Relaxed structures from a DFT study of a P vacancy near the interface of pseudomorphic In0.5Ga0.5P on GaAs(001)

They can include metastable forms and reference structures, such as a clean host or a free molecule. Learned potentials proposed many of the starting structures, and made any amorphous part.

A periodic cell (As48Ga76In20P47, charge +1), relaxed in HSE06:
191
Lattice="11.3359 0 0 0 11.3359 0 0 0 33.8213" pbc="T T T"
Ga 2.83 2.828 0.611
Ga 8.499 2.829 0.612
Ga 5.664 5.664 0.645
Ga 11.332 5.662 0.643
Ga 2.831 8.497 0.613
Ga 8.498 8.497 0.612
Ga 5.664 11.331 0.644
Ga 11.332 11.331 0.644
As 1.4 1.438 2.049
As 7.068 1.438 2.049
As 4.255 4.23 2.048
As 9.923 4.231 2.05
As 1.4 7.105 2.049
As 7.068 7.106 2.049
As 4.255 9.899 2.05
As 9.923 9.899 2.049
Ga 2.829 0.006 3.446
Ga 8.498 0.005 3.445
Ga 2.83 5.673 3.445
Ga 8.498 5.674 3.445
Ga 5.664 2.84 3.486
Ga 11.333 2.839 3.486
Ga 5.664 8.507 3.486
Ga 11.332 8.508 3.486
As 4.239 1.421 4.888
As 9.907 1.42 4.888
As 1.415 4.269 4.887
As 7.083 4.27 4.889
As 4.24 7.088 4.888
As 9.907 7.088 4.888
As 1.414 9.939 4.891
As 7.083 9.937 4.888
Ga 5.663 0.016 6.305
Ga 11.33 0.018 6.311
Ga 2.83 2.852 6.304
Ga 8.498 2.85 6.303
Ga 5.664 5.685 6.308
Ga 11.332 5.684 6.305
Ga 2.83 8.518 6.303
Ga 8.497 8.518 6.304
As 1.408 1.446 7.734
As 7.077 1.439 7.727
As 4.244 4.272 7.731
As 9.913 4.272 7.729
As 1.41 7.107 7.727
As 7.077 7.109 7.732
As 4.246 9.939 7.729
As 9.91 9.939 7.732
Ga 2.829 0.027 9.141
Ga 8.493 0.026 9.146
Ga 5.665 2.86 9.141
Ga 2.829 5.697 9.145
Ga 8.501 5.695 9.145
Ga 5.664 8.531 9.148
Ga 11.331 8.525 9.142
Ga 11.331 2.869 9.151
As 4.245 1.45 10.567
As 9.912 1.449 10.568
As 1.406 4.297 10.581
As 7.079 4.278 10.566
As 4.242 7.121 10.573
As 9.914 7.119 10.573
As 1.409 9.947 10.564
As 7.075 9.95 10.58
Ga 5.655 0.038 11.989
Ga 11.324 0.025 11.976
Ga 2.827 2.869 11.975
Ga 8.502 2.872 11.982
Ga -0.001 5.727 12.005
Ga 5.669 5.705 11.974
Ga 2.829 8.547 11.987
Ga 8.501 8.537 11.99
As 1.417 1.436 13.394
As 7.093 1.442 13.409
As 4.235 4.299 13.396
As 9.915 4.295 13.409
As 7.083 7.115 13.406
As 1.401 7.177 13.443
As 4.227 9.973 13.426
As 9.911 9.964 13.421
Ga 11.315 2.828 14.782
Ga 5.68 2.887 14.775
Ga 2.841 5.747 14.807
Ga 8.507 5.714 14.833
Ga 5.661 8.543 14.795
Ga 2.782 0.024 14.86
Ga 8.501 0.029 14.856
Ga -0.001 8.618 14.891
As 4.276 1.44 16.233
As 1.36 4.302 16.191
As 7.068 4.279 16.224
As 4.249 7.163 16.244
As 7.065 9.925 16.247
As 9.923 1.47 16.259
As 9.931 7.143 16.251
As 1.358 10.071 16.401
Ga 3.131 3.214 17.375
Ga 8.497 2.888 17.648
Ga 5.719 5.758 17.619
Ga 5.703 0.037 17.673
Ga 11.299 5.689 17.671
Ga 2.785 8.528 17.675
Ga 8.513 8.542 17.676
Ga 11.311 0.253 17.907
P 7.182 1.341 18.968
P 9.921 4.261 18.979
P 4.28 4.416 18.989
P 1.468 6.998 18.969
P 7.197 7.009 18.971
P 4.204 9.997 18.957
P 9.857 10.024 18.992
In 0.136 2.403 19.973
In 5.705 2.812 20.357
Ga 2.786 5.628 20.412
Ga 8.545 5.613 20.4
In 5.676 8.444 20.392
In 11.309 8.481 20.361
Ga 8.496 11.306 20.447
Ga 3.071 11.061 20.682
P 1.483 4.026 21.605
P 9.845 1.425 21.733
P 4.153 1.43 21.807
P 7.217 4.217 21.796
P 4.107 7.05 21.796
P 9.806 7.059 21.797
P 7.195 9.862 21.812
P 1.505 9.833 21.858
In 0.017 5.525 23.094
In 11.303 0.004 23.221
Ga 2.784 2.813 23.202
Ga 8.54 2.805 23.19
In 5.666 5.633 23.211
Ga 8.505 8.457 23.234
In 5.689 11.289 23.247
Ga 2.836 8.418 23.272
P 1.528 1.387 24.629
P 7.225 1.398 24.612
P 4.119 4.207 24.602
P 9.817 4.214 24.611
P 1.501 6.973 24.586
P 7.193 7.051 24.63
P 4.128 9.878 24.635
P 9.804 9.88 24.626
In 5.665 2.8 26.037
Ga 2.828 5.619 26.039
Ga 8.508 5.633 26.034
In 0.001 8.436 26.026
Ga 8.504 11.302 26.046
In 11.334 2.805 26.06
In 5.67 8.468 26.067
Ga 2.827 11.303 26.051
P 7.192 4.231 27.446
P 1.518 9.881 27.442
P 4.139 1.377 27.454
P 9.803 1.376 27.461
P 1.526 4.23 27.466
P 4.128 7.037 27.452
P 9.803 7.041 27.456
P 7.194 9.906 27.463
Ga 2.835 2.806 28.861
Ga 8.496 2.809 28.857
In 5.667 5.64 28.902
In 11.334 5.644 28.911
Ga 2.829 8.473 28.856
Ga 8.502 8.476 28.859
In -0.001 11.299 28.899
In 5.666 11.314 28.911
P 1.537 1.414 30.288
P 7.205 1.424 30.296
P 4.122 4.206 30.294
P 9.785 4.205 30.293
P 1.537 7.09 30.296
P 7.204 7.089 30.29
P 4.118 9.872 30.291
P 9.788 9.873 30.295
In 5.666 2.82 31.739
In 11.334 2.815 31.731
Ga 2.832 5.653 31.692
Ga 8.498 5.653 31.692
In 5.665 8.486 31.734
In 11.334 8.487 31.739
Ga 2.831 11.319 31.692
Ga 8.499 11.322 31.693
P 4.185 1.32 33.135
P 9.855 1.321 33.135
P 1.47 4.325 33.132
P 7.139 4.329 33.137
P 4.186 6.989 33.135
P 9.853 6.989 33.135
P 1.471 9.996 33.137
P 7.138 9.995 33.134

A periodic cell (As48Ga76In20P47, charge -1), relaxed in HSE06:
191
Lattice="11.3359 0 0 0 11.3359 0 0 0 33.8213" pbc="T T T"
Ga 5.666 -0.001 0.64
Ga 11.335 0 0.639
Ga 2.832 2.833 0.608
Ga 8.501 2.833 0.608
Ga 5.667 5.668 0.639
Ga 11.334 5.666 0.639
Ga 2.833 8.502 0.608
Ga 8.5 8.501 0.608
As 1.4 1.442 2.047
As 7.068 1.442 2.046
As 4.255 4.235 2.046
As 9.923 4.235 2.047
As 1.4 7.111 2.046
As 7.068 7.11 2.047
As 4.254 9.904 2.048
As 9.923 9.903 2.046
Ga 8.495 0.008 3.448
Ga 2.828 5.677 3.448
Ga 2.827 0.009 3.451
Ga 5.661 2.842 3.49
Ga 11.329 2.842 3.489
Ga 8.495 5.676 3.45
Ga 5.661 8.51 3.489
Ga 11.329 8.51 3.49
As 4.234 1.424 4.892
As 9.902 1.423 4.889
As 1.41 4.274 4.888
As 7.078 4.272 4.891
As 4.235 7.091 4.889
As 9.902 7.091 4.891
As 1.409 9.941 4.893
As 7.078 9.94 4.889
Ga 5.657 0.016 6.318
Ga 11.322 0.019 6.321
Ga 8.49 2.85 6.316
Ga 2.82 2.854 6.316
Ga 5.656 5.686 6.32
Ga 11.325 5.685 6.318
Ga 2.823 8.518 6.315
Ga 8.489 8.519 6.316
As 1.394 1.449 7.737
As 7.068 1.439 7.736
As 4.234 4.274 7.737
As 9.904 4.271 7.734
As 1.401 7.108 7.736
As 7.067 7.11 7.737
As 4.236 9.939 7.735
As 9.9 9.941 7.737
Ga 2.815 0.03 9.156
Ga 8.483 0.025 9.17
Ga 5.65 2.857 9.162
Ga 11.314 2.865 9.175
Ga 2.817 5.695 9.17
Ga 8.487 5.692 9.162
Ga 5.651 8.528 9.169
Ga 11.32 8.528 9.162
As 4.227 1.449 10.576
As 9.892 1.449 10.589
As 1.395 4.287 10.592
As 7.065 4.276 10.575
As 4.227 7.122 10.588
As 9.901 7.115 10.578
As 7.058 9.95 10.59
As 1.393 9.956 10.571
Ga 5.634 0.037 12.017
Ga 11.319 0.036 12.011
Ga 2.81 2.86 12.015
Ga 8.464 2.861 12.024
Ga 5.648 5.693 12.001
Ga 11.319 5.719 12.025
Ga 8.487 8.533 12.009
Ga 2.807 8.555 12.012
As 1.406 1.435 13.434
As 7.033 1.449 13.446
As 4.224 4.29 13.418
As 9.9 4.282 13.417
As 7.065 7.11 13.413
As 1.391 7.164 13.439
As 4.199 9.985 13.446
As 9.894 9.964 13.423
Ga 11.322 2.865 14.841
Ga 2.807 5.718 14.836
Ga 8.486 5.695 14.847
Ga 5.638 8.545 14.809
Ga 8.479 0.039 14.861
Ga 2.797 0.051 14.944
Ga 5.584 2.851 14.879
Ga 11.327 8.606 14.888
As 1.424 4.274 16.223
As 7.056 4.258 16.236
As 4.244 7.144 16.241
As 9.906 7.142 16.237
As 7.043 9.928 16.247
As 9.927 1.433 16.255
As 4.138 1.531 16.383
As 1.33 10.039 16.398
Ga 5.657 0.072 17.635
Ga 8.516 2.863 17.646
Ga 5.684 5.716 17.638
Ga 11.308 5.665 17.604
Ga 2.769 8.505 17.668
Ga 8.463 8.5 17.678
Ga 11.27 0.173 17.97
Ga 2.667 2.938 17.956
P 4.211 9.981 18.942
P 7.172 1.335 18.96
P 9.987 4.218 18.954
P 4.258 4.419 18.967
P 1.47 6.969 18.964
P 7.19 6.962 18.966
P 9.788 9.95 18.979
In 0.489 2.397 19.647
In 5.696 2.854 20.312
In 11.31 8.466 20.326
Ga 8.541 0.009 20.433
Ga 2.834 5.622 20.423
Ga 8.592 5.574 20.373
In 5.707 8.45 20.374
Ga 3.088 11.064 20.658
P 9.962 1.509 21.604
P 1.493 4.045 21.618
P 4.167 1.441 21.793
P 7.246 4.201 21.786
P 9.822 7.048 21.794
P 4.131 7.08 21.803
P 1.507 9.837 21.834
P 7.221 9.885 21.799
In 11.297 0.049 23.143
Ga 8.608 2.773 23.117
In 0.046 5.528 23.084
Ga 2.795 2.838 23.178
In 5.695 5.635 23.174
Ga 8.522 8.466 23.203
In 5.703 11.304 23.216
Ga 2.847 8.441 23.253
P 1.539 1.389 24.607
P 7.256 1.407 24.586
P 4.149 4.218 24.596
P 9.828 4.214 24.595
P 1.518 6.993 24.586
P 7.212 7.058 24.617
P 4.141 9.899 24.629
P 9.829 9.902 24.595
In 0.013 2.81 26.026
In 5.696 2.806 26.004
Ga 2.849 5.63 26.015
Ga 8.526 5.635 26.005
In 0.015 8.459 25.997
In 5.683 8.476 26.036
Ga 2.836 11.32 26.028
Ga 8.52 11.308 26.011
P 4.156 1.393 27.44
P 9.817 1.384 27.447
P 7.21 4.239 27.439
P 4.144 7.051 27.445
P 9.817 7.054 27.439
P 1.531 9.895 27.436
P 7.209 9.912 27.447
P 1.541 4.236 27.451
Ga 2.849 2.816 28.841
Ga 8.511 2.815 28.838
Ga 2.84 8.483 28.839
Ga 8.513 8.482 28.837
In 5.679 5.646 28.881
In 0.01 5.652 28.883
In 0.008 11.309 28.881
In 5.677 11.32 28.885
P 1.548 1.423 30.279
P 7.215 1.429 30.286
P 4.132 4.216 30.287
P 9.798 4.215 30.283
P 1.546 7.097 30.287
P 7.215 7.095 30.282
P 4.129 9.883 30.282
P 9.796 9.881 30.287
In 0.006 2.822 31.718
In 5.673 2.825 31.725
Ga 2.838 5.659 31.681
Ga 8.506 5.658 31.679
In 0.004 8.492 31.725
In 5.673 8.492 31.72
Ga 2.838 11.326 31.68
Ga 8.505 11.327 31.681
P 4.19 1.327 33.129
P 9.86 1.328 33.128
P 1.475 4.332 33.127
P 7.144 4.334 33.13
P 4.191 6.997 33.129
P 9.858 6.995 33.129
P 1.475 10.002 33.129
P 7.142 10.001 33.129

A periodic cell (As48Ga76In20P47, charge -2, net moment 1 μB), relaxed in HSE06:
191
Lattice="11.3359 0 0 0 11.3359 0 0 0 33.8213" pbc="T T T"
Ga 2.837 2.83 0.606
Ga 8.506 2.829 0.606
Ga 0.003 5.662 0.637
Ga 5.671 5.664 0.638
Ga 2.837 8.498 0.607
Ga 8.504 8.497 0.606
Ga 0.003 11.332 0.638
Ga 5.67 11.331 0.638
As 1.404 1.44 2.047
As 7.071 1.44 2.046
As 4.259 4.233 2.047
As 9.927 4.233 2.047
As 1.403 7.108 2.046
As 7.072 7.107 2.047
As 4.258 9.901 2.048
As 9.926 9.901 2.047
Ga 8.498 0.005 3.449
Ga 2.831 5.675 3.448
Ga 2.83 0.006 3.452
Ga 5.665 2.839 3.49
Ga 11.332 2.84 3.489
Ga 8.498 5.673 3.451
Ga 5.664 8.507 3.489
Ga 11.332 8.508 3.49
As 4.236 1.423 4.893
As 9.903 1.422 4.889
As 1.412 4.273 4.888
As 7.08 4.271 4.892
As 4.236 7.09 4.89
As 9.905 7.09 4.892
As 1.411 9.94 4.893
As 7.08 9.939 4.89
Ga 5.658 0.015 6.321
Ga 11.323 0.018 6.322
Ga 8.492 2.849 6.319
Ga 2.822 2.854 6.317
Ga 5.657 5.685 6.322
Ga 11.327 5.684 6.321
Ga 2.824 8.518 6.318
Ga 8.491 8.518 6.318
As 1.394 1.45 7.735
As 7.069 1.439 7.737
As 4.234 4.275 7.738
As 9.905 4.271 7.736
As 1.401 7.108 7.737
As 7.067 7.11 7.737
As 4.235 9.941 7.737
As 9.9 9.941 7.737
Ga 2.812 0.033 9.159
Ga 8.483 0.025 9.175
Ga 5.65 2.859 9.167
Ga 11.316 2.865 9.18
Ga 2.817 5.696 9.175
Ga 8.486 5.693 9.166
Ga 5.651 8.529 9.173
Ga 11.319 8.529 9.167
As 9.892 1.45 10.591
As 4.222 1.453 10.575
As 1.395 4.289 10.594
As 7.064 4.279 10.577
As 4.227 7.125 10.591
As 9.899 7.118 10.579
As 1.391 9.96 10.572
As 7.057 9.951 10.592
Ga 5.628 0.04 12.019
Ga 11.315 0.036 12.022
Ga 2.81 2.866 12.026
Ga 8.466 2.865 12.029
Ga 5.648 5.696 12.011
Ga 11.317 5.721 12.03
Ga 8.485 8.534 12.019
Ga 2.807 8.56 12.017
As 1.402 1.44 13.436
As 7.026 1.455 13.436
As 4.222 4.299 13.427
As 9.897 4.287 13.419
As 7.065 7.113 13.421
As 1.386 7.17 13.435
As 4.2 9.985 13.448
As 9.886 9.966 13.431
Ga 2.803 5.735 14.847
Ga 5.637 8.547 14.827
Ga 8.458 0.044 14.864
Ga 2.795 0.056 14.948
Ga 5.593 2.86 14.889
Ga 11.319 2.87 14.852
Ga 8.486 5.698 14.865
Ga 11.321 8.601 14.9
As 9.898 1.446 16.239
As 1.417 4.294 16.219
As 7.061 4.262 16.254
As 9.906 7.137 16.256
As 4.237 7.156 16.256
As 7.036 9.935 16.262
As 4.152 1.529 16.371
As 1.332 10.034 16.389
Ga 11.3 5.652 17.646
Ga 5.624 0.051 17.671
Ga 8.528 2.875 17.687
Ga 5.687 5.728 17.653
Ga 2.791 8.544 17.705
Ga 8.46 8.502 17.696
Ga 11.247 0.166 17.92
Ga 2.689 2.949 17.914
P 7.16 1.337 18.968
P 10.027 4.18 19.004
P 4.263 4.416 18.967
P 1.47 6.985 18.97
P 7.17 6.985 18.988
P 9.796 9.952 18.985
P 4.144 10.051 19.002
In 0.676 2.215 19.644
In 5.676 2.841 20.348
Ga 8.542 0.016 20.438
Ga 2.83 5.621 20.42
Ga 8.6 5.568 20.358
In 5.657 8.504 20.369
In 11.331 8.49 20.363
Ga 2.748 0.047 20.475
P 9.981 1.501 21.602
P 1.507 4.023 21.606
P 4.177 1.42 21.817
P 7.257 4.199 21.783
P 9.826 7.042 21.789
P 4.136 7.075 21.803
P 1.541 9.844 21.843
P 7.226 9.88 21.801
In 11.307 0.015 23.127
Ga 8.618 2.757 23.107
In 0.057 5.513 23.063
Ga 2.839 2.837 23.162
In 5.703 5.632 23.164
Ga 2.838 8.442 23.237
Ga 8.527 8.459 23.197
In 5.7 11.305 23.202
P 1.549 1.386 24.593
P 7.269 1.392 24.59
P 4.162 4.223 24.607
P 9.836 4.207 24.589
P 1.527 6.975 24.586
P 7.218 7.052 24.619
P 4.147 9.89 24.627
P 9.83 9.893 24.604
In 0.026 2.799 26.009
In 5.709 2.797 25.992
Ga 2.855 5.624 26.015
Ga 8.535 5.626 25.995
In 0.023 8.446 25.984
In 5.686 8.473 26.028
Ga 2.839 11.317 26.008
Ga 8.529 11.302 26.011
P 4.162 1.387 27.437
P 9.829 1.381 27.45
P 7.218 4.231 27.439
P 9.824 7.048 27.44
P 1.538 9.888 27.432
P 1.546 4.225 27.454
P 4.15 7.047 27.45
P 7.215 9.904 27.452
Ga 2.855 2.807 28.835
Ga 8.52 2.809 28.832
Ga 2.845 8.48 28.833
Ga 8.519 8.475 28.832
In 0.017 5.644 28.875
In 5.687 5.639 28.873
In 0.017 11.302 28.872
In 5.681 11.316 28.877
P 1.555 1.415 30.282
P 7.22 1.424 30.286
P 4.137 4.211 30.287
P 9.804 4.211 30.286
P 1.551 7.091 30.287
P 7.22 7.088 30.284
P 4.133 9.88 30.285
P 9.803 9.876 30.287
In 0.013 2.816 31.713
In 5.679 2.82 31.72
Ga 2.844 5.655 31.676
Ga 8.511 5.653 31.677
In 0.01 8.487 31.719
In 5.678 8.487 31.714
Ga 2.843 11.321 31.679
Ga 8.511 11.322 31.676
P 4.196 1.324 33.13
P 9.865 1.324 33.129
P 1.479 4.327 33.128
P 7.148 4.329 33.131
P 4.196 6.993 33.13
P 9.863 6.992 33.131
P 1.479 9.996 33.131
P 7.146 9.996 33.129

A periodic cell (As48Ga76In20P47, charge -3), relaxed in HSE06:
191
Lattice="11.3359 0 0 0 11.3359 0 0 0 33.8213" pbc="T T T"
Ga 2.837 2.828 0.604
Ga 8.506 2.827 0.603
Ga 0.004 5.66 0.634
Ga 5.671 5.662 0.635
Ga 2.838 8.495 0.605
Ga 8.504 8.496 0.604
Ga 0.003 11.329 0.636
Ga 5.672 11.329 0.636
As 1.401 1.44 2.046
As 7.069 1.44 2.044
As 4.256 4.234 2.046
As 9.924 4.233 2.045
As 1.401 7.107 2.044
As 7.069 7.108 2.046
As 4.256 9.901 2.046
As 9.923 9.901 2.046
Ga 2.826 0.007 3.449
Ga 8.493 0.006 3.447
Ga 2.827 5.675 3.447
Ga 8.495 5.674 3.448
Ga 5.661 2.84 3.487
Ga 11.329 2.84 3.487
Ga 5.66 8.508 3.487
Ga 11.329 8.508 3.487
As 4.23 1.426 4.889
As 9.895 1.426 4.885
As 1.405 4.277 4.885
As 7.073 4.274 4.888
As 4.229 7.094 4.887
As 9.898 7.093 4.888
As 1.404 9.943 4.889
As 7.073 9.943 4.887
Ga 5.649 0.019 6.321
Ga 11.314 0.021 6.318
Ga 2.814 2.857 6.314
Ga 8.484 2.853 6.318
Ga 5.649 5.688 6.319
Ga 11.318 5.688 6.321
Ga 2.816 8.522 6.317
Ga 8.483 8.522 6.316
As 7.058 1.446 7.734
As 1.381 1.456 7.726
As 4.223 4.281 7.732
As 9.893 4.278 7.732
As 1.391 7.115 7.734
As 7.056 7.117 7.731
As 4.224 9.947 7.733
As 9.89 9.947 7.732
Ga 2.796 0.041 9.156
Ga 8.472 0.031 9.175
Ga 5.637 2.866 9.167
Ga 11.305 2.87 9.177
Ga 2.806 5.702 9.175
Ga 8.472 5.701 9.165
Ga 5.639 8.534 9.171
Ga 11.307 8.537 9.167
As 4.2 1.464 10.567
As 9.881 1.459 10.584
As 1.38 4.295 10.586
As 7.048 4.291 10.572
As 4.214 7.132 10.585
As 9.882 7.128 10.572
As 1.375 9.971 10.568
As 7.042 9.959 10.585
Ga 5.605 0.048 12.01
Ga 11.298 0.046 12.027
Ga 2.793 2.877 12.031
Ga 8.453 2.877 12.025
Ga 5.631 5.706 12.018
Ga 11.299 5.728 12.025
Ga 8.469 8.545 12.023
Ga 2.792 8.568 12.015
As 1.386 1.45 13.436
As 7 1.47 13.41
As 4.2 4.314 13.429
As 9.879 4.302 13.412
As 7.049 7.123 13.422
As 1.366 7.18 13.419
As 4.188 9.99 13.441
As 9.865 9.979 13.431
Ga 5.62 8.556 14.839
Ga 2.782 0.057 14.948
Ga 8.418 0.062 14.853
Ga 5.585 2.873 14.883
Ga 11.297 2.884 14.854
Ga 8.471 5.71 14.878
Ga 2.775 5.756 14.853
Ga 11.306 8.607 14.898
As 9.836 1.477 16.208
As 1.381 4.323 16.215
As 4.154 1.533 16.35
As 7.041 4.275 16.256
As 9.894 7.15 16.259
As 4.21 7.175 16.263
As 7.015 9.95 16.266
As 1.312 10.037 16.374
Ga 5.601 0.056 17.698
Ga 8.526 2.917 17.72
Ga 11.256 5.649 17.686
Ga 5.665 5.74 17.66
Ga 8.449 8.519 17.706
Ga 2.776 8.573 17.732
Ga 11.204 0.215 17.847
Ga 2.678 2.963 17.856
P 7.157 1.343 18.971
P 4.252 4.404 18.96
P 1.464 6.987 18.976
P 7.135 7.017 18.988
P 9.805 9.969 18.969
P 4.114 10.083 19.048
P 10.01 4.191 19.058
In 0.998 1.868 19.625
Ga 8.581 5.59 20.322
Ga 8.555 0.023 20.44
In 5.667 2.832 20.362
Ga 2.82 5.603 20.425
In 0.006 8.513 20.371
In 5.633 8.527 20.374
Ga 2.721 0.096 20.577
P 10.012 1.505 21.58
P 1.507 3.975 21.571
P 7.266 4.199 21.776
P 9.833 7.038 21.779
P 4.142 7.056 21.809
P 7.244 9.868 21.803
P 4.246 1.4 21.889
P 1.569 9.802 21.895
In 0.077 5.486 23.021
In 11.316 0.005 23.111
Ga 8.638 2.741 23.081
Ga 2.861 2.84 23.15
In 5.715 5.618 23.16
Ga 8.546 8.447 23.192
In 5.755 11.289 23.241
Ga 2.843 8.396 23.262
P 1.563 1.379 24.587
P 7.309 1.389 24.617
P 4.174 4.219 24.621
P 9.849 4.201 24.577
P 1.528 6.935 24.603
P 7.229 7.043 24.622
P 4.163 9.87 24.636
P 9.843 9.887 24.611
In 0.037 2.79 25.991
In 5.722 2.785 25.987
Ga 2.864 5.605 26.026
Ga 8.549 5.615 25.984
In 0.035 8.431 25.975
In 5.699 8.46 26.031
Ga 2.85 11.307 25.997
Ga 8.555 11.294 26.023
P 4.17 1.379 27.439
P 7.231 4.223 27.442
P 9.832 7.039 27.443
P 1.547 9.877 27.431
P 9.85 1.379 27.462
P 1.551 4.207 27.464
P 4.159 7.038 27.46
P 7.227 9.895 27.46
Ga 2.863 2.794 28.834
Ga 8.53 2.803 28.831
Ga 2.853 8.474 28.83
Ga 8.529 8.466 28.831
In 0.024 5.635 28.87
In 5.698 5.629 28.87
In 0.033 11.292 28.871
In 5.688 11.307 28.872
P 1.564 1.407 30.29
P 7.226 1.418 30.287
P 4.143 4.204 30.29
P 9.809 4.207 30.291
P 1.556 7.085 30.288
P 7.227 7.081 30.288
P 4.138 9.876 30.289
P 9.81 9.872 30.29
In 0.018 2.81 31.709
In 5.684 2.814 31.716
Ga 2.848 5.649 31.673
Ga 8.516 5.648 31.677
In 0.015 8.481 31.716
In 5.682 8.481 31.711
Ga 2.849 11.314 31.681
Ga 8.515 11.317 31.673
P 4.199 1.322 33.133
P 9.866 1.322 33.129
P 1.481 4.325 33.128
P 7.149 4.326 33.132
P 4.198 6.99 33.13
P 9.865 6.99 33.132
P 1.48 9.992 33.133
P 7.148 9.993 33.129

A periodic cell (As48Ga76In20P47, net moment 1 μB), relaxed in HSE06:
191
Lattice="11.3359 0 0 0 11.3359 0 0 0 33.8213" pbc="T T T"
Ga 2.833 2.831 0.61
Ga 8.503 2.832 0.611
Ga 0 5.664 0.641
Ga 5.668 5.666 0.643
Ga 2.834 8.5 0.611
Ga 8.501 8.499 0.611
Ga 0 11.334 0.642
Ga 5.667 11.333 0.643
As 1.402 1.44 2.049
As 7.07 1.44 2.048
As 4.257 4.233 2.049
As 9.925 4.233 2.05
As 1.402 7.108 2.048
As 7.07 7.108 2.049
As 9.925 9.901 2.049
As 4.257 9.901 2.05
Ga 8.497 0.005 3.449
Ga 2.829 5.674 3.449
Ga 8.497 5.674 3.45
Ga 2.829 0.006 3.451
Ga 5.663 2.839 3.49
Ga 11.331 2.839 3.489
Ga 5.663 8.507 3.489
Ga 11.331 8.508 3.49
As 4.235 1.421 4.893
As 9.904 1.421 4.891
As 1.412 4.27 4.89
As 7.08 4.27 4.892
As 4.237 7.088 4.891
As 9.904 7.089 4.892
As 1.411 9.939 4.894
As 7.08 9.937 4.891
Ga 5.658 0.013 6.315
Ga 11.325 0.016 6.319
Ga 2.822 2.85 6.314
Ga 8.492 2.847 6.312
Ga 5.658 5.683 6.317
Ga 11.326 5.682 6.315
Ga 2.825 8.516 6.312
Ga 8.491 8.516 6.313
As 1.398 1.444 7.74
As 7.07 1.436 7.735
As 4.236 4.271 7.737
As 9.905 4.269 7.735
As 1.402 7.105 7.735
As 7.069 7.106 7.739
As 4.238 9.936 7.736
As 9.903 9.938 7.737
Ga 2.818 0.024 9.154
Ga 8.484 0.022 9.162
Ga 5.653 2.854 9.155
Ga 11.317 2.863 9.168
Ga 2.818 5.692 9.162
Ga 8.489 5.689 9.158
Ga 5.653 8.525 9.163
Ga 11.322 8.524 9.155
As 4.232 1.445 10.576
As 9.894 1.446 10.586
As 1.395 4.287 10.59
As 7.065 4.273 10.576
As 4.229 7.117 10.586
As 9.903 7.114 10.578
As 1.396 9.947 10.574
As 7.062 9.947 10.588
Ga 5.641 0.033 12.008
Ga 11.318 0.03 11.997
Ga 2.812 2.86 12
Ga 8.47 2.86 12.013
Ga 5.649 5.692 11.995
Ga 11.32 5.717 12.017
Ga 2.811 8.542 12.007
Ga 8.488 8.53 12.002
As 1.407 1.432 13.421
As 7.044 1.444 13.442
As 4.222 4.287 13.417
As 9.898 4.285 13.415
As 7.067 7.108 13.412
As 1.393 7.152 13.448
As 4.209 9.973 13.438
As 9.896 9.962 13.421
Ga 11.319 2.857 14.813
Ga 2.818 5.712 14.843
Ga 8.485 5.698 14.845
Ga 5.643 8.537 14.806
Ga 2.8 0.042 14.904
Ga 8.478 0.025 14.856
Ga 5.603 2.861 14.855
Ga 11.321 8.597 14.878
As 9.908 1.464 16.246
As 1.386 4.276 16.226
As 7.051 4.263 16.238
As 4.241 7.146 16.248
As 9.907 7.142 16.242
As 4.168 1.497 16.342
As 7.044 9.925 16.25
As 1.353 10.033 16.377
Ga 5.664 0.058 17.647
Ga 5.673 5.713 17.637
Ga 11.295 5.678 17.628
Ga 8.496 2.878 17.659
Ga 2.776 8.508 17.68
Ga 8.475 8.515 17.677
Ga 2.739 2.949 17.808
Ga 11.262 0.164 17.855
P 7.167 1.338 18.964
P 9.951 4.247 18.967
P 4.236 4.392 18.976
P 1.466 6.978 18.968
P 7.181 6.975 18.965
P 4.207 9.986 18.951
P 9.821 9.983 18.984
In 0.35 2.433 19.802
In 5.693 2.843 20.333
In 11.318 8.475 20.343
Ga 8.524 0.003 20.431
Ga 2.825 5.63 20.42
Ga 8.567 5.601 20.384
In 5.7 8.453 20.383
Ga 3.087 11.072 20.667
P 9.939 1.477 21.635
P 1.5 4.054 21.622
P 4.168 1.437 21.806
P 7.236 4.211 21.786
P 4.129 7.073 21.802
P 9.816 7.06 21.792
P 1.514 9.841 21.841
P 7.221 9.883 21.801
Ga 8.597 2.797 23.133
In 0.035 5.539 23.09
In 11.31 0.032 23.173
Ga 2.797 2.828 23.192
In 5.689 5.638 23.191
Ga 8.52 8.469 23.216
In 5.708 11.301 23.231
Ga 2.851 8.437 23.261
P 1.539 1.391 24.617
P 7.262 1.41 24.585
P 4.142 4.216 24.598
P 9.831 4.218 24.599
P 1.518 6.991 24.585
P 7.21 7.06 24.621
P 4.144 9.895 24.631
P 9.826 9.899 24.605
In 0.012 2.812 26.042
In 5.696 2.806 26.011
Ga 2.846 5.629 26.026
Ga 8.523 5.638 26.017
In 0.016 8.455 26.009
Ga 2.839 11.316 26.038
Ga 8.522 11.311 26.025
In 5.683 8.475 26.051
P 4.159 1.39 27.441
P 7.208 4.239 27.44
P 4.142 7.048 27.448
P 9.818 7.052 27.443
P 1.532 9.893 27.438
P 9.817 1.385 27.453
P 1.54 4.237 27.457
P 7.21 9.914 27.451
Ga 2.85 2.814 28.847
Ga 8.509 2.815 28.847
Ga 2.841 8.481 28.847
Ga 8.514 8.483 28.845
In 5.679 5.645 28.89
In 0.01 5.651 28.895
In 0.01 11.307 28.89
In 5.678 11.32 28.896
P 1.55 1.422 30.281
P 7.215 1.43 30.29
P 4.133 4.213 30.29
P 9.797 4.214 30.287
P 1.547 7.096 30.291
P 7.215 7.095 30.284
P 4.129 9.881 30.285
P 9.798 9.88 30.29
In 0.007 2.82 31.723
In 5.674 2.824 31.732
Ga 2.839 5.657 31.686
Ga 8.506 5.658 31.685
In 0.005 8.491 31.732
In 5.673 8.49 31.726
Ga 2.839 11.324 31.686
Ga 8.507 11.326 31.686
P 4.192 1.325 33.132
P 9.862 1.326 33.131
P 1.476 4.33 33.13
P 7.145 4.333 33.133
P 4.193 6.995 33.132
P 9.859 6.993 33.133
P 1.477 10 33.133
P 7.143 9.999 33.131
